{"compound": "BaCuSi2P3", "space_group": "P2_1/m", "method": "r2SCAN", "conduction-band effective mass [m₀]": 0.37}
{"compound": "NbIrSi", "space_group": "F-43m", "method": "HLE17", "conduction-band effective mass [m₀]": 0.21}
{"compound": "BaRaTe6", "space_group": "P-4", "method": "PBEsol+SOC", "conduction-band effective mass [m₀]": 0.21}
{"compound": "SiAsS", "space_group": "P-1", "method": "LDA", "remark": "doubtful: it relaxed to a cell whose proportions differ from the given one's by over 8%", "conduction-band effective mass [m₀]": 0.40}
{"compound": "Mg2CdZnO4", "space_group": "P3m1", "method": "r2SCAN", "conduction-band effective mass [m₀]": 0.29}
{"compound": "MgCa2S3", "space_group": "Immm", "method": "r2SCAN", "remark": "doubtful", "conduction-band effective mass [m₀]": 0.44}
{"compound": "FrRbK2OCl2", "space_group": "I4mm", "method": "HSE06", "conduction-band effective mass [m₀]": 0.42}
{"compound": "RbPbIrH6", "space_group": "P3m1", "method": "PBEsol", "conduction-band effective mass [m₀]": 0.75}